Compound	Space group	System	Theory	Remark	Result
PF₃ adsorbed on the Pt(111) surface	-	-	r2SCAN+rVV10//rev-vdW-DF2	the same calculation in rev-vdW-DF2 missed its lab check	ΔE_ads (negative for stable adsorption) -2.27 eV; ΔEf (vs. HF(g), PH₃(g), H₂(g)) -3.67 eV
amorphous Si3N4 with 4.3 NH2 and 4.3 NH per nm²	-	tricarbonyl(2,3-dimethylbutadiene)ruthenium adsorbed on a full inhibitor layer of butanal (bound by butanal → C4H8O*; 0.9 per nm²), 1.16 nm² cell	transition-state theory on r2SCAN+rVV10	not checked against measurements; one patch of a glass that a learned potential made; the slab has a lower form; with estimated vibrations	activation energy for molecular desorption from the Arrhenius equation at 250 °C 0.67 eV; log10 of the prefactor of molecular desorption in s⁻¹ at 250 °C 18.4; log10 of the rate coefficient for molecular desorption in s⁻¹ at 150 °C 10.4; log10 of the rate coefficient for molecular desorption in s⁻¹ at 250 °C 11.9; log10 of the rate coefficient for molecular desorption in s⁻¹ at 350 °C 13.0
trigonal Pd₂In₃	P-3m1	-	RPBE + Boltzmann transport	the same calculation in r2SCAN missed its lab check	EMFP at 295 K, ∥ a (ρλ product / phonon-limited resistivity) 12.2 nm; electron mean free path λ along c at 295 K, from the ρλ product and the phonon-limited resistivity 11.3 nm; current-weighted electron mean free path along the a axis at 295 K 13.2 nm; current-weighted electron MFP along c at 295 K 11.8 nm
O_i in a-In-Ga-O (In:Ga = 3:1)	-	at a site where it rests at charge 0 as a peroxide ion, with O bonded to In at 2.18 Å, In at 2.20 Å, In at 2.37 Å, and O bonded to Ga at 2.14 Å, In at 2.19 Å, Fermi level at the conduction band minimum, against ½O2	HISS	a learned potential made the glass; not checked against measurements, and a related check on crystals missed; a single hole may be bound too weakly; one site in one model	charged-state formation energy (q = -1) 0.86 eV
gaseous Ge(allyl)Me3⁺	-	doublet, cation of: (allyl)trimethylgermane	ωB97X-D3(BJ)	-	shortest centre–ligand Ge–C bond distance 1.927 Å; maximum Ge–C distance (central atom to ligand) 3.581 Å; C-Ge-C bond angle (min.) 116 deg; largest C–Ge–C bond angle 117 deg; smallest C-Ge-allyl angle 86 degrees; largest C-Ge-allyl angle 122 degrees
NaCl-type GaN with 8.33% Mg and 8.33% Hf substitution on the cation sublattice	-	stress-free, one quasi-random Ga40Mg4Hf4N48 cell	DFT (LDA)	not checked against measurements	a lattice parameter 4.228 Å
surface decomposition of Al(CH₃)ClF* to Al(CH₃)F* + Cl* on the Al termination of Al₃Ta(110)	-	-	rev-vdW-DF2	this method puts whole depositions too far uphill	ΔE of reaction with adsorbates at infinite separation 0.50 eV
m-zirconium dioxide	-	Os atom occupying a Zr lattice site, net spin 2 μB at charge +2 and 3 μB at charge +1	HSE06 + one-dimensional multiphonon theory	a lower electronic state was found; the carrier changes its orbital on the way; the host also self-traps holes; from an extrapolated curve; such values missed their lab check badly, and real capture can be far faster	direct nonradiative multiphonon hole capture cross section at T = 300 K, initial charge state +1 1.2e-17 cm²; direct nonradiative multiphonon hole capture cross section at T = 150 K, initial charge state +1 2.4e-18 cm²; direct nonradiative multiphonon hole capture cross section at T = 450 K, initial charge state +1 2.3e-17 cm²; Cp (300 K, direct multiphonon capture, defect charge q = +1 before capture) 7.7e-11 cm³/s; Ea(σp) near 300 K, q = +1 before capture 0.05 eV
reaction Al(CH3)2(Cp)* → Al(CH3)2* + (Cp)* on Al-terminated θ-CuAl2(001)	-	-	r2SCAN+rVV10//rev-vdW-DF2	this method puts whole depositions too far uphill	ΔE of reaction with adsorbates at infinite separation -0.17 eV
the reaction O2* → 2 O* on Ru(0001) precovered with 1.3 dmbd per nm²	-	1.59 nm² cell, dmbd: 2,3-dimethylbutadiene	harmonic transition-state theory on r2SCAN+rVV10//rev-vdW-DF2	the same calculation in rev-vdW-DF2 missed its lab check on clean surfaces' barriers; an adsorbed state may be short-lived	log10 kf(200 °C) in s⁻¹ 12.5; log10 kf(300 °C) in s⁻¹ 12.6; log10 kf(400 °C) in s⁻¹ 12.7
NH₃ adsorbed on the clean InP(110) surface	-	coverage 0.68 per nm², intact	HSE06-D3//r2SCAN+rVV10	the same calculation in r2SCAN+rVV10 missed its lab check	binding energy to the surface (negative if bound) -1.27 eV
[HfCl₆]²⁻(aq)	-	octahedral, singlet	ωB97M-V/SMD//B3LYP-D4 with no outer waters	-	highest occupied MO energy -9.666 eV; LUMO level (possibly a diffuse orbital) 0.627 eV; gas-to-solution transfer energy (continuum solvent model) -652.5 kJ mol⁻¹; dipole moment about the center of mass 0.01 D
amorphous oxide with a metal composition of In:Ga:Zn = 2:1:2	-	O atom (bonded to 3 In and 1 Zn; 3.50 Å from the defect) at interstitial H (charge -1; as H on metal; nearest metals In at 1.8 Å, Zn at 1.8 Å, In at 3.0 Å, Zn at 3.1 Å and Zn at 3.2 Å)	DFT-r2SCAN	such values missed their lab check; a learned potential made the glass; usually not the lowest form at this charge	¹⁷O C_Q -2.17 MHz; EFG asymmetry parameter η 0.65
FeB-type hafnium monosilicide	-	r2SCAN structure, axes b < c < a	r2SCAN + spin-orbit coupling + Boltzmann transport with a constant relaxation time	the same calculation in r2SCAN missed its lab check on Hall coefficients for a constant mean free path	ordinary low-field Hall coefficient RH for B ∥ a at 295 K (negative for electrons) -34.9 ×10⁻¹⁰ m³/C; low-field ordinary Hall constant at 295 K for a field applied along the b direction (positive if hole-like) -39.6 ×10⁻¹⁰ m³/C; 295 K low-field ordinary Hall coefficient (B along c, electrons negative, holes positive) -11.0 ×10⁻¹⁰ m³/C; ordinary Hall effect (OHE) coefficient averaged over orientations at 295 K (weak field, negative for electrons) -28.5 ×10⁻¹⁰ m³/C
Lu-doped wurtzite AlN with Lu on 8.33% of cation sites	-	(0001) film at -2% biaxial strain, one quasi-random Al44Lu4N48 cell, single domain	r2SCAN+rVV10	this method missed its lab check	out-of-plane d33,f of a substrate-clamped film 3.36 pm/V
clean (100) surface of TiN	-	reaction TiCl4 → TiCl3* + Cl* at a full inhibitor layer of bis(dimethylamino)dimethylsilane (bound by SiMe2(NMe2)2 → SiC4H12N* + C2H6N*; 1.1 per nm²), less one molecule per cell,, 1.78 nm² cell	r2SCAN+rVV10	its electronic state is in doubt	atoms-in-molecules (AIM) charge of the reacting N atom at the transition state -1.89 e; atoms-in-molecules (AIM) charge of the reacting Cl atom at the transition state -0.74 e